Calculated properties

LAK on r2SCAN geometries predicts that an O atom (bonded to 2 Ga and 1 Zn; 2.91 Å from the defect) at an O vacancy (charge +2; the missing O was bonded to 3 Ga; nearest metals Ga at 2.3 Å, Ga at 2.3 Å, Ga at 2.9 Å, Zn at 3.0 Å and Ga at 3.0 Å) in amorphous multicomponent oxide with In, Ga and Zn cations in a mole ratio of 1:4:1 (remark: such values missed their lab check; a learned potential made the glass; includes a lasting rearrangement of the glass) has a ¹⁷O quadrupolar coupling constant C_Q of 4.94 MHz.
r2SCAN ΔSCF on r2SCAN+rVV10 geometries gives a C atom (in a molecule with no bond to the surface; bonded to 2 H, N and C) of intact adsorbed (3-aminopropyl)triethoxysilane on α-cristobalite SiO2(101) slab terminated by 2.4 Me3SiO and 2.4 OH groups per nm² of surface (surface concentration Γ = 0.61 nm⁻²) (remark: not checked against measurements; one of several forms of this termination) a core-level C 1s binding-energy shift (relative to C bonded to 2 H, N and C in gaseous APTES) of -0.50 eV, an initial-state part of the C 1s shift (relative to C bonded to 2 H, N and C in gaseous APTES) of 0.39 eV and a final-state (screening) part of the C 1s shift (relative to C bonded to 2 H, N and C in gaseous APTES) of -0.89 eV.